DFT results

formula, case, functional, remark, result
amorphous-phase InGaZnO₄, "In atom (bonded to 5 O; 3.82 Å from the defect) at interstitial H (charge -1; as a hydroxyl; nearest metals Zn at 2.2 Å, Ga at 2.4 Å, Ga at 2.6 Å, In at 2.7 Å and Ga at 3.1 Å)", LAK on r²SCAN geometries, "such values missed their lab check, which had only other elements; a learned potential made the glass; the structure isn't a minimum in HSE06; metals trap two of the electrons, and in HSE06 such forms are almost never as stable as charge +1; includes a lasting rearrangement of the glass", ¹¹⁵In quadrupolar coupling constant C_Q -61 MHz
amorphous indium gallium zinc oxide with an atomic ratio of In:Ga:Zn = 2:1:1, "In atom (bonded to 5 O; 3.15 Å from the defect) at interstitial H (charge -1; as H on metal; nearest metals Ga at 1.5 Å, In at 2.3 Å, In at 2.9 Å, In at 3.1 Å and In at 3.3 Å)", DFT-r2SCAN, "such values missed their lab check, which had only other elements; a learned potential made the glass; usually not the lowest form at this charge; includes a lasting rearrangement of the glass", ¹¹⁵In quadrupolar coupling constant C_Q -361 MHz; electric-field-gradient (EFG) asymmetry η 0.74